Simulation summary

r2SCAN+U gives Mn3Nb6O11 (space group #164) a Mn 3d PDOS per atom integrated over occupied states of 5.2, a centre of gravity of the occupied Mn 3d states with respect to the top of the valence band of -3.89 eV, a Nb 4d PDOS per atom integrated over occupied states of 3.3, a centre of gravity of the occupied Nb 4d states with respect to the top of the valence band of -3.18 eV, an O 2p PDOS per atom integrated over occupied states of 5.0 and a centre of gravity of the occupied O 2p states with respect to the top of the valence band of -5.47 eV. r2SCAN meta-GGA gives Sr6PdZn (space group #163) a Pd 4d PDOS per atom integrated over occupied states of 9.8, a band center ε_4d − EF of occupied Pd states of -3.10 eV, a Zn 3d PDOS per atom integrated over occupied states of 10 and a band center ε_3d − EF of occupied Zn states of -7.53 eV. r2SCAN meta-GGA predicts that PtSi (platinum silicide) (space group #63) has a Pt 5d PDOS per atom integrated over occupied states of 9.0, a band center ε_5d − EF of occupied Pt states of -4.14 eV, a Si 3p PDOS per atom integrated over occupied states of 2.7 and a band center ε_3p − EF of occupied Si states of -4.43 eV. r2SCAN meta-GGA gives Sc3HfIn4 (space group #51) a Sc 3d PDOS per atom integrated over occupied states of 1.9, a band center ε_3d − EF of occupied Sc states of -1.48 eV, a Hf 5d PDOS per atom integrated over occupied states of 3.1, a band center ε_5d − EF of occupied Hf states of -1.85 eV, an In 5s PDOS per atom integrated over occupied states of 1.1 and a band center ε_5s − EF of occupied In states of -6.10 eV. r2SCAN meta-GGA gives Ca2H3B5O11 (space group #5) a H 1s PDOS per atom integrated over occupied states of 0.3, a centre of gravity of the occupied H 1s states with respect to the top of the valence band of -5.53 eV, a B 2p PDOS per atom integrated over occupied states of 1.1, a centre of gravity of the occupied B 2p states with respect to the top of the valence band of -5.15 eV, an O 2p PDOS per atom integrated over occupied states of 5.0 and a centre of gravity of the occupied O 2p states with respect to the top of the valence band of -2.86 eV. r2SCAN+rVV10 gives SnTa2Te4 (space group #14) a Sn 5s PDOS per atom integrated over occupied states of 1.4, a band center ε_5s − EF of occupied Sn states of -8.35 eV, a Sn 5p PDOS per atom integrated over occupied states of 2.6, a Ta 5d PDOS per atom integrated over occupied states of 4.2, a band center ε_5d − EF of occupied Ta states of -2.93 eV and a Te 5s PDOS per atom integrated over occupied states of 1.8. r2SCAN meta-GGA gives KNaEuNbO5 (space group P4/nmm) a Nb 4d PDOS per atom integrated over occupied states of 2.6, a centre of gravity of the occupied Nb 4d states with respect to the top of the valence band of -3.65 eV, an O 2p PDOS per atom integrated over occupied states of 4.9 and a centre of gravity of the occupied O 2p states with respect to the top of the valence band of -2.23 eV. r2SCAN meta-GGA predicts that Ag6SnSb (space group #25) has a Sb 5s PDOS per atom integrated over occupied states of 1.8, a band center ε_5s − EF of occupied Sb states of -9.56 eV, a Sb 5p PDOS per atom integrated over occupied states of 3.9 and a band center ε_5p − EF of occupied Sb states of -3.53 eV. r2SCAN meta-GGA gives ScNi4Al (space group F-43m) a Sc 3d PDOS per atom integrated over occupied states of 2.0, a band center ε_3d − EF of occupied Sc states of -2.64 eV, a Ni 3d PDOS per atom integrated over occupied states of 8.9, a band center ε_3d − EF of occupied Ni states of -2.13 eV, an Al 3p PDOS per atom integrated over occupied states of 2.5 and a band center ε_3p − EF of occupied Al states of -3.87 eV. r2SCAN meta-GGA gives Ba2Ni5Ge3 (space group #72) a Ge 4p PDOS per atom integrated over occupied states of 3.4 and a band center ε_4p − EF of occupied Ge states of -3.29 eV. r2SCAN meta-GGA gives Sc3MgIn4 (space group #139) a Sc 3d PDOS per atom integrated over occupied states of 1.9, a band center ε_3d − EF of occupied Sc states of -1.38 eV, an In 5s PDOS per atom integrated over occupied states of 1.2, a band center ε_5s − EF of occupied In states of -5.81 eV, an In 5p PDOS per atom integrated over occupied states of 2.5 and a band center ε_5p − EF of occupied In states of -2.61 eV. r2SCAN+rVV10 gives SnGe2I6 (space group C2/m) a Sn 5s PDOS per atom integrated over occupied states of 2.0, a centre of gravity of the occupied Sn 5s states with respect to the top of the valence band of -5.43 eV, a Sn 5p PDOS per atom integrated over occupied states of 1.7, a Ge 4s PDOS per atom integrated over occupied states of 2.0, a centre of gravity of the occupied Ge 4s states with respect to the top of the valence band of -6.85 eV and a Ge 4p PDOS per atom integrated over occupied states of 1.9. r2SCAN meta-GGA gives CaYNi10 (space group #47) an Y 4d PDOS per atom integrated over occupied states of 2.3, a band center ε_4d − EF of occupied Y states of -2.84 eV, a Ni 3d PDOS per atom integrated over occupied states of 8.9 and a band center ε_3d − EF of occupied Ni states of -1.93 eV. r2SCAN meta-GGA gives La3Ru2Ge7 (space group #65) a Ge 4s PDOS per atom integrated over occupied states of 1.4, a band center ε_4s − EF of occupied Ge states of -8.45 eV, a Ge 4p PDOS per atom integrated over occupied states of 2.6 and a band center ε_4p − EF of occupied Ge states of -2.78 eV. r2SCAN+U+rVV10 predicts that Cr(NH3)4ICl2 (space group #12) has a Cr 3d PDOS per atom integrated over occupied states of 4.2, a centre of gravity of the occupied Cr 3d states with respect to the top of the valence band of -1.96 eV, a N 2p PDOS per atom integrated over occupied states of 4.3, a centre of gravity of the occupied N 2p states with respect to the top of the valence band of -5.75 eV, a H 1s PDOS per atom integrated over occupied states of 0.5 and a centre of gravity of the occupied H 1s states with respect to the top of the valence band of -6.87 eV. r2SCAN meta-GGA gives ZrNb5Mo6 (space group #71) a Zr 4d PDOS per atom integrated over occupied states of 3.1, a band center ε_4d − EF of occupied Zr states of -1.81 eV, a Nb 4d PDOS per atom integrated over occupied states of 4.1, a band center ε_4d − EF of occupied Nb states of -2.03 eV, a Mo 4d PDOS per atom integrated over occupied states of 5.3 and a band center ε_4d − EF of occupied Mo states of -1.88 eV.